Calculated properties

In2SeS (P-3m1), nanosheet, number of layers: 1 by PBE+D3 (remark: doubtful) => VBM depth below vacuum 6.31 eV
Nb2CN(100) slab (Imm2), 7.5 Å thick by MACE-MPA-0 (machine-learned potential) => E_surf 2.14 J m⁻²
Al3PAs2(100) slab (I-4m2), 3.9 Å thick by DFT-r2SCAN => VBM depth below vacuum 5.97 eV
LaLi3PSb(11-20) slab (P3m1), 8.9 Å thick by DFT-PBE => computed Eg (direct) 0.902 eV
Al6PAs3Sb2 (Pmm2), neutral arsenic vacancy defect (Vac_As) (site 2 of 3), 24-atom supercell, referenced to the pure elements by DFT (LDA) => E_form 3.40 eV
SiO2 (silica) (Pna2_1), neutral copper at an interstitial site (Cu_i), calculated in a cell of 24 atoms by DFT-PBEsol => computed largest gap near EF 1.484 eV, computed highest occupied to lowest unoccupied eigenvalue gap 0.032 eV [measured: undoped SiO2 (phase not stated): band gap 9.0 eV (indirect)]
W2NbCN2 (P-6m2) by DFT (LDA) => elastic constant C33 889.5 GPa, elastic constant C44 240.2 GPa
MgZn4S5 (I-4) by DFT-PBEsol => G_VRH 29.75 GPa, polycrystalline Young's modulus (Hill) 78.75 GPa, elastic constant C11 106.7 GPa, elastic constant C12 53.82 GPa, elastic constant C13 62.48 GPa